{"formula": "trigonal Zn8CaLi3", "sg": "No. 156", "xc": "r2SCAN", "E_form [eV/atom]": -0.21}
{"formula": "monoclinic CdNa2Ge2Se6", "sg": "No. 9", "xc": "r²SCAN+rVV10", "me* along b [m0]": 0.41, "electron effective mass at 4° from the normal to the bc plane [m0]": 0.53, "electron effective mass me* at 4° from c [m0]": 1.7}
{"formula": "monoclinic ThK3Cl7", "sg": "No. 8", "xc": "r²SCAN+rVV10", "average QTAIM atomic volume of K [Å^3]": 21.2, "average QTAIM atomic volume of Th [Å^3]": 20.0, "average QTAIM atomic volume of Cl [Å^3]": 33.9}
{"formula": "Ti8ZnBi2", "sg": "C2/m", "xc": "r2SCAN", "average QTAIM atomic volume of Ti [Å^3]": 15.2, "average QTAIM atomic volume of Zn [Å^3]": 21.1, "average QTAIM atomic volume of Bi [Å^3]": 30.7}